Simulation summary

Crystal  Space group  Case  Method  Remark  Harmonic mean of the directional hole effective masses [m0]
ordered Rb₁.₅K₀.₅SeBr₆  P4̄m2, #115  -  PBE  doubtful  1.237
orthorhombic Sb₂Se₃  Pnma, #62  atomically thin sheet, number of layers: 2  r²SCAN+D3(BJ)  -  0.795